Simulation summary

Ru (P63/mmc), Ni-O pair (Ni on Ru's site and interstitial O), 96-site supercell, 3.11 Å apart, sharing 2 host neighbours, O beside 4 Ru by r²SCAN => excess relaxation volume of the pair over the two separated defects combined 0.1 Å³, maximum host-atom displacement 0.38 Å, Bader charge on Ni 0.01 e, minimum Ni-Ru distance 2.61 Å, off-center displacement of Ni 0.02 Å, Bader charge on O -0.96 e